ZnWO4 in P2/c
functional: PBEsol
remark: doubtful
mh* (harmonic average over directions): 1.076 m_0

CdK₄P₂ in R-3m
functional: PBE
mh* (harmonic average over directions): 2.251 m_0

InGaAl2S5O in P1, +3% biaxial strain in the (001) plane
functional: PBEsol
remark: doubtful
mh* (harmonic average over directions): 1.003 m_0

Li2TeO3 in C2/c, -3.6% biaxial strain in the (001) plane
functional: PBE+D3(BJ)
mh* (harmonic average over directions): 3.917 m_0
strain energy Es: 10.76 meV/atom
average in-plane stress (σxx + σyy)/2 (tensile > 0): -3.557 GPa

ordered Sn₀.₇₅Si₀.₂₅O₂ in Cmmm, at 20 GPa
functional: AM05
mh* (harmonic average over directions): 1.415 m_0

ordered GeS₀.₁₂₅Se₀.₈₇₅ in Pm
functional: rev-vdW-DF2
mh* (harmonic average over directions): 0.414 m_0

Mg₂N₂Sr in P4mm, -1.5% uniaxial strain along [100]
functional: AM05
mh* (harmonic average over directions): 1.117 m_0
strain energy Es: 1.912 meV/atom
uniaxial stress σ (positive in tension): -2.563 GPa

As₂Ga₃P in Cm, -1.2% uniaxial strain along [001]
functional: GLLB-SC
mh* (harmonic average over directions): 0.166 m_0

S₂SeSn₄Te in Pm
functional: rev-vdW-DF2
mh* (harmonic average over directions): 0.629 m_0

titanium(IV) bromide in C2/c, +2.4% biaxial strain in the (001) plane, other dimensions held
functional: PBE+D3(BJ)
remark: doubtful
mh* (harmonic average over directions): 1.023 m_0

Al₂BP₃ in P3m1
functional: LDA
mh* (harmonic average over directions): 0.343 m_0

ditantalum pentoxide in Pbam
functional: PBEsol
mh* (harmonic average over directions): 4.913 m_0

GeO₅W in I4mm
functional: r2SCAN
remark: doubtful
mh* (harmonic average over directions): 1.414 m_0

Ge₃N₄O₂Si in P1
functional: PBE
remark: doubtful
mh* (harmonic average over directions): 2.658 m_0

sodium bismuth disulfide in R-3m
functional: PBEsol
remark: doubtful
mh* (harmonic average over directions): 0.807 m_0

ordered Si₀.₅Ge₀.₅ in P2₁/m, -2% biaxial strain in the (001) plane
functional: PBE
remark: doubtful: the gap is so narrow that the bands may be inverted
mh* (harmonic average over directions): 0.152 m_0

zinc-blende AlAs in F-43m
functional: PBE
mh* (harmonic average over directions): 0.226 m_0

O₆PbSnSr₂ in I4/m
functional: PBEsol
remark: doubtful
mh* (harmonic average over directions): 2.388 m_0

AgS₂Sc in R3m
functional: PBE
mh* (harmonic average over directions): 0.445 m_0

ordered Ga₀.₅Al₀.₅N in P3m1
functional: PBEsol
mh* (harmonic average over directions): 0.671 m_0

MgZnIn4O8 in F-43m
functional: BLYP
remark: doubtful
mh* (harmonic average over directions): 1.814 m_0

AlCsO₄Si in P1
functional: RPBE
remark: doubtful
mh* (harmonic average over directions): 7.779 m_0

O₄SbSc in Cmmm, +3.6% shear strain between [001] and [010]
functional: PBE
remark: doubtful: the differences between the cells may be largely numerical noise or rounding
mh* (harmonic average over directions): 1.732 m_0

ordered Ge₀.₁Si₀.₉ in I-4m2
functional: PBEsol
mh* (harmonic average over directions): 0.206 m_0